DFT results

aluminum nitride AlN, pair made of a substitutional O impurity at the N site and a substitutional Zr impurity at the Al site, charge 0, spin 1, about Cs symmetry, nucleus: Zr with 4 N at 2.10 to 2.69 Å and 1 O at 2.21 Å, part of the defect and with the most spin; r2SCAN on HSE06 geometries (remark: the ground state is unsure); site spin magnetisation (Voronoi-cell integration): 1.028 electrons